SrP3 [C2/m] by AMSET without the carriers' screening of phonons (r2SCAN's bands fitted to HSE06's, with spin-orbit coupling) -> AMSET-calculated electron mobility μe at 600 K 35 cm² V⁻¹ s⁻¹, n-type PF_max at 600 K calculated with AMSET 14.8 μW/(cm K²), AMSET-predicted Seebeck coefficient α at 600 K for 10¹⁹ cm⁻³ electron doping -351 μV/K, maximum n-type thermoelectric figure of merit at 600 K for an assumed κL 0.56, AMSET-calculated n-type mobility at 600 K along the axis with the second-highest mobility 21 cm² V⁻¹ s⁻¹, intrinsic electron–polar-phonon scattering rate at 600 K 108.6 per ps
SrLa2Te4 [I-42d] by AMSET without the carriers' screening of phonons (r2SCAN's bands fitted to HSE06's, with spin-orbit coupling) -> AMSET-calculated electron mobility μe at 600 K 14 cm² V⁻¹ s⁻¹, n-type PF_max at 600 K calculated with AMSET 12.8 μW/(cm K²), AMSET-predicted Seebeck coefficient α at 600 K for 10¹⁹ cm⁻³ electron doping -351 μV/K, maximum n-type thermoelectric figure of merit at 600 K for an assumed κL 0.39, AMSET-calculated n-type mobility at 600 K along the axis with the second-highest mobility 11 cm² V⁻¹ s⁻¹, intrinsic electron–polar-phonon scattering rate at 600 K 177.4 per ps
CuGaSeS [I212121] by AMSET without the carriers' screening of phonons (r2SCAN's bands fitted to HSE06's, with spin-orbit coupling) -> AMSET-calculated electron mobility μe at 600 K 226 cm² V⁻¹ s⁻¹, n-type PF_max at 600 K calculated with AMSET 6.8 μW/(cm K²), AMSET-predicted Seebeck coefficient α at 600 K for 10¹⁹ cm⁻³ electron doping -170 μV/K, maximum n-type thermoelectric figure of merit at 600 K for an assumed κL 0.33, AMSET-calculated n-type mobility at 600 K along the axis with the second-highest mobility 226 cm² V⁻¹ s⁻¹, intrinsic electron–polar-phonon scattering rate at 600 K 40.1 per ps
cubic GaP by AMSET without the carriers' screening of phonons (r2SCAN's bands fitted to HSE06's, with spin-orbit coupling) -> AMSET-calculated electron mobility μe at 600 K 112 cm² V⁻¹ s⁻¹, n-type PF_max at 600 K calculated with AMSET 49.6 μW/(cm K²), AMSET-predicted Seebeck coefficient α at 600 K for 10¹⁹ cm⁻³ electron doping -410 μV/K, maximum n-type thermoelectric figure of merit at 600 K for an assumed κL 1.45, AMSET-calculated n-type mobility at 600 K along the axis with the second-highest mobility 112 cm² V⁻¹ s⁻¹, intrinsic electron–polar-phonon scattering rate at 600 K 31.4 per ps
half-Heusler LiGaSi by AMSET without the carriers' screening of phonons (r2SCAN's bands fitted to HSE06's, with spin-orbit coupling) -> AMSET-calculated electron mobility μe at 600 K 269 cm² V⁻¹ s⁻¹, n-type PF_max at 600 K calculated with AMSET 64.7 μW/(cm K²), AMSET-predicted Seebeck coefficient α at 600 K for 10¹⁹ cm⁻³ electron doping -351 μV/K, maximum n-type thermoelectric figure of merit at 600 K for an assumed κL 1.81, AMSET-calculated n-type mobility at 600 K along the axis with the second-highest mobility 269 cm² V⁻¹ s⁻¹, intrinsic electron–polar-phonon scattering rate at 600 K 13.7 per ps
NaGaO2 [Pna21] by AMSET without the carriers' screening of phonons (r2SCAN's bands fitted to HSE06's, with spin-orbit coupling) -> AMSET-calculated electron mobility μe at 600 K 18 cm² V⁻¹ s⁻¹, n-type PF_max at 600 K calculated with AMSET 1.7 μW/(cm K²), AMSET-predicted Seebeck coefficient α at 600 K for 10¹⁹ cm⁻³ electron doping -240 μV/K, maximum n-type thermoelectric figure of merit at 600 K for an assumed κL 0.09, AMSET-calculated n-type mobility at 600 K along the axis with the second-highest mobility 17 cm² V⁻¹ s⁻¹, intrinsic electron–polar-phonon scattering rate at 600 K 224.1 per ps
cinnabar (HgS) [P3221] by AMSET without the carriers' screening of phonons (r2SCAN's bands fitted to HSE06's, with spin-orbit coupling) -> AMSET-calculated electron mobility μe at 600 K 19 cm² V⁻¹ s⁻¹, n-type PF_max at 600 K calculated with AMSET 6.4 μW/(cm K²), AMSET-predicted Seebeck coefficient α at 600 K for 10¹⁹ cm⁻³ electron doping -305 μV/K, maximum n-type thermoelectric figure of merit at 600 K for an assumed κL 0.25, AMSET-calculated n-type mobility at 600 K along the axis with the second-highest mobility 15 cm² V⁻¹ s⁻¹, intrinsic electron–polar-phonon scattering rate at 600 K 211.9 per ps
HgBeS2 [I-42d] by AMSET without the carriers' screening of phonons (r2SCAN's bands fitted to HSE06's, with spin-orbit coupling) -> AMSET-calculated electron mobility μe at 600 K 31 cm² V⁻¹ s⁻¹, n-type PF_max at 600 K calculated with AMSET 2.6 μW/(cm K²), AMSET-predicted Seebeck coefficient α at 600 K for 10¹⁹ cm⁻³ electron doping -219 μV/K, maximum n-type thermoelectric figure of merit at 600 K for an assumed κL 0.13, AMSET-calculated n-type mobility at 600 K along the axis with the second-highest mobility 34 cm² V⁻¹ s⁻¹, intrinsic electron–polar-phonon scattering rate at 600 K 191.0 per ps
CuMg2GaSe4 [I-4], temperature: 600, bands: hse06, carriers: electrons, doping: 19 by AMSET without the carriers' screening of phonons (r2SCAN's bands fitted to HSE06's, with spin-orbit coupling) -> AMSET-calculated electron mobility μe at 600 K 116 cm² V⁻¹ s⁻¹, AMSET-calculated n-type mobility at 600 K along the axis with the second-highest mobility 113 cm² V⁻¹ s⁻¹, relative contribution of polar optical phonons to electron scattering in the pure crystal at 600 K 96 %, intrinsic electron–polar-phonon scattering rate at 600 K 73.6 per ps, μn from AMSET at 600 K and 10¹⁹ electrons/cm³ 82 cm² V⁻¹ s⁻¹, AMSET n-type conductivity at 600 K for n = 10¹⁹ cm⁻³ 131 S/cm
AgMg2InTe4 [I-42m] by AMSET without the carriers' screening of phonons (r2SCAN's bands fitted to HSE06's, with spin-orbit coupling) -> AMSET-calculated electron mobility μe at 600 K 127 cm² V⁻¹ s⁻¹, n-type PF_max at 600 K calculated with AMSET 4.9 μW/(cm K²), AMSET-predicted Seebeck coefficient α at 600 K for 10¹⁹ cm⁻³ electron doping -182 μV/K, maximum n-type thermoelectric figure of merit at 600 K for an assumed κL 0.23, AMSET-calculated n-type mobility at 600 K along the axis with the second-highest mobility 132 cm² V⁻¹ s⁻¹, intrinsic electron–polar-phonon scattering rate at 600 K 67.7 per ps
Ca2BiO2(AsO4) [Cmc21] by AMSET without the carriers' screening of phonons (r2SCAN's bands fitted to HSE06's, with spin-orbit coupling) -> AMSET-calculated electron mobility μe at 600 K 2 cm² V⁻¹ s⁻¹, n-type PF_max at 600 K calculated with AMSET 2.3 μW/(cm K²), AMSET-predicted Seebeck coefficient α at 600 K for 10¹⁹ cm⁻³ electron doping -426 μV/K, maximum n-type thermoelectric figure of merit at 600 K for an assumed κL 0.13, AMSET-calculated n-type mobility at 600 K along the axis with the second-highest mobility 2 cm² V⁻¹ s⁻¹, intrinsic electron–polar-phonon scattering rate at 600 K 605.9 per ps
Cu2Ga2Se3S [C2] by AMSET without the carriers' screening of phonons (r2SCAN's bands fitted to HSE06's, with spin-orbit coupling) -> AMSET-calculated electron mobility μe at 600 K 288 cm² V⁻¹ s⁻¹, AMSET-predicted Seebeck coefficient α at 600 K for 10¹⁹ cm⁻³ electron doping -159 μV/K, AMSET-calculated n-type mobility at 600 K along the axis with the second-highest mobility 291 cm² V⁻¹ s⁻¹, intrinsic electron–polar-phonon scattering rate at 600 K 35.5 per ps, relative contribution of polar optical phonons to electron scattering in the pure crystal at 600 K 93 %, AMSET n-type conductivity at 600 K for n = 10¹⁹ cm⁻³ 296 S/cm
Ag2In2TeS3 [C2] by AMSET without the carriers' screening of phonons (r2SCAN's bands fitted to HSE06's, with spin-orbit coupling) -> AMSET-calculated electron mobility μe at 600 K 146 cm² V⁻¹ s⁻¹, n-type PF_max at 600 K calculated with AMSET 4.8 μW/(cm K²), AMSET-predicted Seebeck coefficient α at 600 K for 10¹⁹ cm⁻³ electron doping -164 μV/K, maximum n-type thermoelectric figure of merit at 600 K for an assumed κL 0.24, AMSET-calculated n-type mobility at 600 K along the axis with the second-highest mobility 150 cm² V⁻¹ s⁻¹, intrinsic electron–polar-phonon scattering rate at 600 K 66.7 per ps
Na2SO3 [P-3] by AMSET without the carriers' screening of phonons (r2SCAN's bands fitted to HSE06's, with spin-orbit coupling) -> AMSET-calculated electron mobility μe at 600 K 1 cm² V⁻¹ s⁻¹, n-type PF_max at 600 K calculated with AMSET 1.7 μW/(cm K²), AMSET-predicted Seebeck coefficient α at 600 K for 10¹⁹ cm⁻³ electron doping -461 μV/K, maximum n-type thermoelectric figure of merit at 600 K for an assumed κL 0.09, AMSET-calculated n-type mobility at 600 K along the axis with the second-highest mobility 1 cm² V⁻¹ s⁻¹, intrinsic electron–polar-phonon scattering rate at 600 K 941.1 per ps
Zn2SiTe4 [I-42m] by AMSET without the carriers' screening of phonons (r2SCAN's bands fitted to HSE06's, with spin-orbit coupling) -> AMSET-calculated electron mobility μe at 600 K 25 cm² V⁻¹ s⁻¹, n-type PF_max at 600 K calculated with AMSET 7.3 μW/(cm K²), AMSET-predicted Seebeck coefficient α at 600 K for 10¹⁹ cm⁻³ electron doping -334 μV/K, maximum n-type thermoelectric figure of merit at 600 K for an assumed κL 0.33, AMSET-calculated n-type mobility at 600 K along the axis with the second-highest mobility 24 cm² V⁻¹ s⁻¹, intrinsic electron–polar-phonon scattering rate at 600 K 100.8 per ps
Cu2HgSiTeS3 [Cm] by AMSET without the carriers' screening of phonons (r2SCAN's bands fitted to HSE06's, with spin-orbit coupling) -> AMSET-calculated electron mobility μe at 600 K 68 cm² V⁻¹ s⁻¹, n-type PF_max at 600 K calculated with AMSET 7.3 μW/(cm K²), AMSET-predicted Seebeck coefficient α at 600 K for 10¹⁹ cm⁻³ electron doping -235 μV/K, maximum n-type thermoelectric figure of merit at 600 K for an assumed κL 0.31, AMSET-calculated n-type mobility at 600 K along the axis with the second-highest mobility 69 cm² V⁻¹ s⁻¹, intrinsic electron–polar-phonon scattering rate at 600 K 99.8 per ps